## In4Nb3O6 (space group P2_1/m)
r²SCAN+rVV10 results
shear modulus μ: 48 GPa
elastic modulus (E): 122 GPa

## LaAc2V2N6 (space group I4/mmm)
r2SCAN results
shear modulus μ: 78 GPa
elastic modulus (E): 200 GPa

## AlB2-type GdB2
r2SCAN results
shear modulus μ: 122 GPa
elastic modulus (E): 287 GPa

## Pt4CuAl (space group Cm)
r2SCAN results
shear modulus μ: 73 GPa
elastic modulus (E): 198 GPa

## LuSc2SbO7 (space group Cmcm)
r2SCAN results
shear modulus μ: 108 GPa
elastic modulus (E): 271 GPa

## Ti16Ru15Sb (space group Fm-3m)
r2SCAN results
shear modulus μ: 109 GPa
elastic modulus (E): 281 GPa

## Mg3In2Cl8 (space group P63mc)
r²SCAN+rVV10 results
shear modulus μ: 9 GPa
elastic modulus (E): 22 GPa

## Ni8Zn2N3 (space group Cmmm)
r2SCAN results
shear modulus μ: 74 GPa
elastic modulus (E): 199 GPa

## Cd4Nb2O9 (space group P-3c1)
r2SCAN results
shear modulus μ: 43 GPa
elastic modulus (E): 117 GPa

## KNi2P4 (space group I4/mmm)
PBEsol results
shear modulus μ: 42 GPa
elastic modulus (E): 111 GPa

## Pb4ZnBeSi4O14 (space group P-4)
r2SCAN results
shear modulus μ: 43 GPa
elastic modulus (E): 112 GPa

## Zr2O3 (space group P-4m2)
PBEsol results
shear modulus μ: 129 GPa
elastic modulus (E): 330 GPa